amorphous SiO2 with 4.1 OH per nm², etch step (*O)3SiF + H(g) → (*O)2SiF• + *OH (H• breaking the Si-O back bond, from the O side), at a site where one Si atom starts bonded to F at 1.58, O at 1.60, O at 1.61, O at 1.63 Å, 1.45 nm² cell | RPBE//r2SCAN+rVV10 (remark: r2SCAN+rVV10 missed its lab check on barriers; one patch of a glass that a learned potential made; one site of one small amorphous model; semilocal DFT tends to lower or remove radicals' barriers; the reference surface relaxed to a lower form; the surface is metastable, as it has a lower form) | E<sub>a</sub> from the adsorbed state 1.09 eV | E<sub>TS</sub> − E<sub>separated</sub> reactants 1.26 eV | backward reaction barrier 1.82 eV | overall energy barrier (largest energy rise from any state to any later state) 1.26 eV
clean Si(001)-(2×1) apart from the reaction site, reaction GaCl2* → GaCl* + Cl* (decomposition of an adsorbed fragment; the group's Cl moves to a surface Si atom that is three or more bonds from its site, and its Ga atom bonds to a surface Si atom that is two bonds from its site) at the two atoms of one dimer (Si-GaCl2 and Si-Cl), 2.36 nm² cell | HSE06-D3(BJ)//r2SCAN+rVV10 (remark: r2SCAN+rVV10 missed its lab check on barriers; a lower path may exist; a state with two lone dangling bonds may have a lower, spin-polarized form; the reference surface isn't in its lowest form) | barrier height with respect to an intermediate 0.04 eV | backward reaction barrier 0.74 eV
otherwise H-covered Si(001) with a (2×1) reconstruction, reaction SiHCl(g) → SiHCl* (addition to dangling bonds; the Si atom bridges the two sites) at the two atoms of one dimer (bare Ge and bare Ge), 2.36 nm² cell | HSE06-D3(BJ)//r2SCAN+rVV10 (remark: r2SCAN+rVV10 missed its lab check on barriers; a barrierless path may exist) | E<sub>a</sub> from the adsorbed state 0.17 eV | E<sub>TS</sub> − E(separated reactants) -1.91 eV